At the r²SCAN+rVV10 level, the reaction O-Hf(NEtMe)3* + H2O2 → O-Hf(NEtMe)2(OOH)* + HNEtMe (co-reactant's ligand exchange; following O-H* + Hf(NEtMe)4 → O-Hf(NEtMe)3* + HNEtMe; the grafted Hf is bonded to one O and one OH of the surface) on α-cristobalite SiO2(101) with 4.9 single silanols per nm² (1.63 nm² cell) shows a lower bound on the transition state's imaginary frequency of 317 cm-1.